compound  space group  system  theory  remark  surface energy [J/m2]
germanium(II) telluride (GeTe)  Cmc2_1  (130) slab  r²SCAN+D4  -  0.28
Te3Se3  Cm  (021) surface  r²SCAN+rVV10  -  0.10
SrNb2O6  P21/c  (101) surface  r²SCAN  -  1.00
Dy3GaO6(221)  Cmc2_1  -  r²SCAN  may be polar  1.30
digallium pentatelluride (Ga2Te5)  Pnnm  (010) slab  r²SCAN+rVV10  -  0.24
LiCaO(100)  P4_2/mmc  -  r²SCAN  perhaps lowered by a distortion  0.36
Al2CS(102)  I-42d  -  r²SCAN  -  1.66
PtCu3Be4(001)  I4/mmm  -  r²SCAN  -  1.83
Nb4BAs3(21-30)  P6_3/mmc  -  GGA-PBEsol  -  2.51
ordered Mg0.25Hg0.25Zn0.5S(001)  I-42m  -  r²SCAN  -  0.69
ordered PbSn0.5Ge0.5Te2(010)  Cm  -  r²SCAN+rVV10  -  0.44
CaPbLuTaO6(100)  P2_1  -  r²SCAN  -  1.11
TaCoNiB2  I-4m2  (114) surface, no spin  r²SCAN  -  3.21
KInTe  Pnma  (101) surface  r²SCAN  perhaps lowered by a distortion  0.19
HfZn2Al(112)  P4/mmm  -  GGA-PBEsol  -  2.03
FePtP6(210)  Pn-3  spin-restricted  r²SCAN  -  1.66
L12 Pd3Sn(211)  Pm-3m  -  r²SCAN  -  1.46
ZnGe2Se(11-26)  R3m  -  r²SCAN+rVV10  may be polar  0.94
CuGaGeSiAs2P2(-111)  P1  -  r²SCAN  may be polar  1.02
Li2Ag4Te3  P-3m1  (01-11) surface  r²SCAN+D4  -  0.28
Bi2TiO5(110)  Cmc2_1  -  r²SCAN  -  0.77
NaGa3N3H  P3m1  (11-20) surface  r²SCAN  -  1.60
Zn7InCrSn3ON11(130)  Pmn2_1  spin-restricted  r²SCAN  may be polar  1.28
Sr2CdIrO6(011)  P2_1/c  -  r²SCAN  may be polar  1.26